Calculated properties

r²SCAN gives N-vacancy defect near the interface between Si3N4 and Si(111) (z = 3.2 Å into a-Si3N4 (z = 0 at interface 1), bonding neighbors: 3 Si) (remark: one site in one model; shallow levels aren't counted) a stable charge with the Fermi level at the VBM of Si of 1 e and a stable charge with the Fermi level at the CBM of Si of -1 e.

r²SCAN predicts that a Zn atom (neighbours O at 1.97, 2.02 and 2.03 Å; H at 1.62 Å; nearest metal Zn at 2.72 Å; 1.62 Å from the defect) at an O vacancy with one H 2.8 Å away (charge -1; as H on metal; the missing O was bonded to 3 Ga; the metals nearest to the vacant site are Ga at 1.5 Å, Ga at 1.6 Å, Ga at 2.5 Å, Zn at 3.3 Å and Zn at 3.7 Å) in amorphous Ga-Zn oxide (Ga:Zn = 1:2) (remark: not checked against measurements; a learned potential made the glass; metals trap two of the electrons, and in HSE06 such forms are almost never as stable as charge +1; without the cell's charged background, about 0.2 eV higher per unit of positive charge; with the core hole its sign may differ) has an initial-state Zn 1s binding-energy shift (relative to its element's mean in the defect-free film) of -0.01 eV and an initial-state Zn 1s binding-energy shift (relative to the same atom without the defect) of -0.94 eV.

HSE06 gives interstitial C close to the interfaces between SiO2 and both polar basal faces of 4H-SiC (model 3) (0.6 Å into the amorphous SiO2 from interface 2, the C face, (000-1), of 4H-SiC against SiO2, bonded to 1 C + 1 O at charge +2, bonded to 1 C + 1 H + 2 Si at charge -2) (remark: one site in one model; the defect moves or rebonds away from this site) a net spin moment (charge state +1) of 1 μB, a length of the C atom's shortest bond, to H (charge state +1) of 1.093 Å, an intrinsic atomic orbital (IAO) charge of the C atom (charge state +1) of 0.27 e and a largest Hirshfeld spin of one atom, on C (charge state +1) of 0.59 μB.

r²SCAN predicts that Au on Si's site near the interface of pseudomorphic Si0.75Ge0.25 on Si(001) (d = 2.0 Å into Si from interface 1, 4 bonded Si neighbours) (remark: one site in one model; shallow levels aren't counted) has a stable charge with the Fermi level at the VBM of Si0.75Ge0.25 of 0.00 e and a stable charge with the Fermi level at the CBM of Si0.75Ge0.25 of -1 e.

rev-vdW-DF2 gives an ordered monolayer of the phosphonic acid C6H7O3P (R-PO(OH)2 → RPO3H* + ½ H2, R = phenyl) on bare Cu(110) (remark: this kind of calculation missed its lab check; at one density or more, a proton has passed between the heads, so the equation gives their average form) a packing density with the lowest energy per molecule (out of 3.19, 3.72 and 4.46) of 3.72 molecules/nm².

PBEsol on rescaled r²SCAN geometries predicts that an additional C atom in a-Ta50C25N25 (single model, transition state limiting the easiest long-range path, neighbours C (1.33 Å), Ta (1.96 Å), Ta (2.23 Å), Ta (2.34 Å), ZPE not included) (remark: not checked against measurements; exchange with the host's own atoms wasn't searched, and may be easier; for H in metallic glasses such barriers are mostly above the measured ones; a learned potential made the glass) has an activation energy of permeation (per atom, from diamond) of 2.66 eV and an activation energy of diffusion of 3.15 eV.

PBEsol on HSE06 geometries predicts that a substitutional technetium impurity at the aluminum site in w-AlN (charge -2, spin 2, about Cs symmetry, nucleus: Al with 4 N at 1.81 to 1.92 Å, 3.27 Å from the atom with the most spin, mean of 2 alike) has a quadrupole coupling eQVzz/h of ²⁷Al of -6.46 MHz and a net spin on the atom (in its Voronoi cell) of 0.027 electrons.

rev-vdW-DF2 gives the band of the C-H stretch of CH bonded to two C and Ru (4 modes per cell) at the reacting site before the step O-Ru(EtCp)* + N2H4 → O-Ru(NHNH2)* + EtCpH (earlier: Ru(EtCp)(dmpd) binds at O-H and loses dmpd as Hdmpd; dmpd = 2,4-dimethylpentadienyl) on α-cristobalite SiO2(101) with a single-silanol density of 4.9 nm⁻² (cell area 1.6 nm²) (remark: such values missed their lab check in r2SCAN+rVV10) a harmonic wavenumber (intensity-weighted mean) of 3123 cm-1.

CCSD(T)//ωB97X-D3(BJ) gives the gas-phase dissociative ionization e⁻ + GaMe2(tBu) → GaMe2⁺ + tBu + 2 e⁻ (remark: not checked against measurements) a thermochemical threshold energy at 0 K of 8.81 eV.

HSE06 gives a silicon–magnesium defect pair (Si_C–Mg_C) in diamond (C) (q = -1, S = 1/2, approximate Cs symmetry) a net spin on all the C atoms of 0.96 electrons, a net spin on all the Mg atoms of 0.03 electrons and a net spin on all the Si atoms of 0.02 electrons.

r²SCAN+rVV10 predicts that a parallel-plate capacitor of wurtzite-type Al0.67Sc0.33N(0001) with both Au(001) plates grounded (8 cation monolayers, alloy ordered with zigzag chains of the minor cation, misfit taken up by straining the fcc Au, atomically abrupt interfaces, no domain walls, numbering starts at the interface with negative polarization charge) (remark: not checked against measurements) has a mean cation Bader charge in cation plane 7 of 2.24 e and a mean cation Bader charge in cation plane 8 of 2.20 e.

RPBE//r²SCAN+rVV10 predicts that the ligand transfer F* + SiHCl(CH3)2 → Cl* + SiHF(CH3)2, which hands Cl to a top Pb atom (originally bonded to 7 F) on (111)-oriented β-PbF2 surface (1.35 nm² surface cell) (remark: not checked against measurements) has an adsorption energy before reaction (negative if bound) of 0.27 eV.